Simulation summary

We ran r2SCAN+DMFT at 600 K with a fixed double counting on MnFeSi2 in #4 (remark: with mostly assumed scattering) and found that its paramagnet's electronic thermal conductivity at 600 K by DMFT is 6.0 W/(m K).
When the FeNi8 (301) surface in #139 is calculated with r2SCAN meta-GGA, the work function is 4.9 eV.